Computed values

When the gas-phase dissociative electron attachment e⁻ + AlMe2(GeH3) → AlMe(GeH3) + CH3⁻ is calculated with B2GP-PLYP-D3(BJ)//ωB97X-D3(BJ) (remark: not checked against measurements), the thermochemical threshold E<sub>th</sub>(0 K) is 3.42 eV.
We ran ωB97M-V//ωB97X-D3(BJ) on the gas-phase ion-pair formation e⁻ + SiMe2I2 → SiMeI2⁺ + CH3⁻ + e⁻ (remark: not checked against measurements) and found that its thermochemical threshold E<sub>th</sub>(0 K) is 10.70 eV.
When the electron-attachment-induced fragmentation of vapor-phase HfH<sub>2</sub>F into HfHF⁻ and neutral H is calculated with CCSD(T)//ωB97X-D3(BJ) (remark: not checked against measurements; a structure keeps a stray imaginary mode), the thermochemical threshold E<sub>th</sub>(0 K) is 2.39 eV.
When the gas-phase dissociative ionization e⁻ + GeCl3(OtBu) → GeCl3 + OtBu⁺ (rearranged) + 2 e⁻ is calculated with r2SCAN-D4//ωB97X-D3(BJ) (remark: not checked against measurements), the thermochemical threshold E<sub>th</sub>(0 K) is 9.35 eV.
We ran B2GP-PLYP-D3(BJ)//ωB97X-D3(BJ) on the gas-phase ion-pair formation e⁻ + Mo(iPr)Cl5 → MoCl5⁻ + iPr⁺ + e⁻ (remark: not checked against measurements) and found that its thermochemical threshold E<sub>th</sub>(0 K) is 4.04 eV.
We ran CCSD(T)//ωB97X-D3(BJ) on the electron-attachment-induced fragmentation of vapor-phase CHF<sub>2</sub>CF<sub>2</sub> into CHF<sub>2</sub>CF⁻ and neutral F (parent molecule: 1,1,2,2-tetrafluoroethyl radical) (remark: not checked against measurements) and found that its thermochemical threshold E<sub>th</sub>(0 K) is 3.25 eV.
When the gas-phase dissociative electron attachment e⁻ + SiCl3(NH2) → SiCl3⁻ + NH2 is calculated with PBE0-D3(BJ)//ωB97X-D3(BJ) (remark: not checked against measurements), the thermochemical threshold E<sub>th</sub>(0 K) is 1.69 eV.
We ran r2SCAN-D4//ωB97X-D3(BJ) on the SiHBrI + I⁻ channel of DEA to gaseous SiHBrI<sub>2</sub> (remark: not checked against measurements) and found that its thermochemical threshold E<sub>th</sub>(0 K) is -0.11 eV.
When the gas-phase ion-pair formation e⁻ + Mo(NtBu)2Cl → Mo(NtBu)2⁺ + Cl⁻ + e⁻ is calculated with B2GP-PLYP-D3(BJ)//ωB97X-D3(BJ) (remark: not checked against measurements; spin-contaminated), the thermochemical threshold E<sub>th</sub>(0 K) is 7.76 eV.
When the gas-phase ion-pair formation e⁻ + BMe2(NCO) → BMe2⁺ + NCO⁻ + e⁻ is calculated with r2SCAN-D4//ωB97X-D3(BJ) (remark: not checked against measurements), the thermochemical threshold E<sub>th</sub>(0 K) is 8.39 eV.
We ran B2GP-PLYP-D3(BJ)//ωB97X-D3(BJ) on the gas-phase ion-pair formation e⁻ + Pd(allyl)(NH2) → Pd(allyl)⁺ + NH2⁻ + e⁻ (remark: not checked against measurements) and found that its thermochemical threshold E<sub>th</sub>(0 K) is 8.62 eV.
When the gas-phase dissociative ionization e⁻ + 4-MeOC6H4NH2 → C6H6NO (SMILES Nc1ccc([O])cc1) + CH3⁺ + 2 e⁻ (parent molecule: 4-methoxyaniline) is calculated with r2SCAN-D4//ωB97X-D3(BJ), the thermochemical threshold E<sub>th</sub>(0 K) is 12.21 eV.